{"formula": "CH3CH(CH3)OH* → CH3CH(CH2)OH* + H* on Ru(0001) precovered with 1.3 dmpd nm⁻²", "case": "1.59 nm² cell, dmpd: 2,4-dimethylpentadienyl", "xc": "r²SCAN+rVV10//rev-vdW-DF2", "remark": "the same calculation in rev-vdW-DF2 missed its lab check on clean surfaces' barriers; any barrier to entering the layer is left out", "transition-state energy relative to the gas-phase reactant [eV]": -0.31}
{"formula": "reaction Rh(CH2CHCH2)(CO)2* → Rh(CH2CHCH2)(CO)* + CO* on Si-terminated MnP-type RhSi(011) (axes b < a < c) precovered with 7.6 CH3 per nm²", "case": "1.58 nm² of surface per periodic cell", "xc": "optB88-vdW//rev-vdW-DF2", "remark": "the same calculation in rev-vdW-DF2 missed its lab check on clean surfaces' barriers; the barrier may be far too high, as the path may not begin at the reactant's lowest pose; the layer rearranges into a higher form than its reference, and a lower one may exist; the search may have missed a lower arrangement of the layer", "transition-state energy relative to the gas-phase reactant [eV]": 0.22}